1. In2ZnRh2 [P4/mbm], neutral V_In center, 30-atom host supercell, chemical potentials taken from the elemental phases: PBEsol (remark: doubtful) ΔEf 2.03 eV
2. Pt4Rh4Mo [I4/mmm], neutral Rh_Pt center, 27-atom host supercell, chemical potentials taken from the elemental phases: r2SCAN ΔEf 0.02 eV
3. Ti2HfCr3N6 [P3m1], neutral V_N center (site 4 of 6), 48-atom host supercell, chemical potentials taken from the elemental phases: PBEsol ΔEf 2.12 eV
4. In4GaAlN6 [R3], neutral N vacancy (next to 1 Ga and 3 In), 24-atom cell, from the pure elements: SevenNet-l3i5 (machine-learned potential) ΔEf 1.79 eV
5. Be2H3BO5 [P1], neutral V_H center (site 1 of 3), 33-atom host supercell, chemical potentials taken from the elemental phases: SevenNet-l3i5+D3(BJ) (machine-learned potential) ΔEf 3.14 eV
6. NbHfPb2O6 [I4mm], neutral V_O center (site 2 of 3), 30-atom host supercell, chemical potentials taken from the elemental phases: MACE-MPA-0 (machine-learned potential) ΔEf 5.20 eV
7. Zr6C3N2 [C2/m], neutral V_C center (site 1 of 2), 33-atom host supercell, chemical potentials taken from the elemental phases: r2SCAN ΔEf 2.95 eV
8. Mn2ZnC [P63/mmc], neutral Mn-on-Zn antisite, 32-atom cell, from the pure elements: r2SCAN ΔEf 0.22 eV